Q: What does PET-OMAD-S (machine-learned potential) give for K2PdC2 in P-3m1?
A: The bulk modulus B is 36 GPa.

Q: What does DFT (LDA) give for NiSi2 in #225?
A: The bulk modulus B is 167 GPa.

Task: estimate the PET-OMat-S (machine-learned potential) result for Co7Sn4 in #187.
Answer: bulk modulus B 130 GPa

Task: estimate the DFT (PBEsol) result for AlN2Y in #156.
Answer: bulk modulus B 138 GPa

Task: estimate the EAM (force field) result for Mo3Ti in Pm-3n.
Answer: bulk modulus B 227 GPa

Q: What does DFT (PBEsol) give for hexagonal-diamond Ge in P63/mmc?
A: The bulk modulus B is 67 GPa.
Experiment gives Ge (Fd-3m) a bulk modulus of 76 GPa (isotropic aggregate from single-crystal elastic data).

Q: What does PET-OMat-S (machine-learned potential) give for Mn2Co4TlGa in R-3m?
A: The bulk modulus B is 138 GPa.

Q: What does MACE-MPA-0 (machine-learned potential) give for BiRh2 in #225?
A: The bulk modulus B is 132 GPa.

Q: What does EAM (force field) give for Co2Cu in #164?
A: The bulk modulus B is 151 GPa.

Q: What does MACE-MPA-0 (machine-learned potential) give for AlLiLu4Te8 in #216?
A: The bulk modulus B is 32 GPa.

Task: estimate the Stillinger-Weber (force field) result for Hg3ZnTe4 in P-4m2.
Answer: bulk modulus B 45 GPa

Q: What does SevenNet-0 (machine-learned potential) give for Al2PSb in #115?
A: The bulk modulus B is 68 GPa.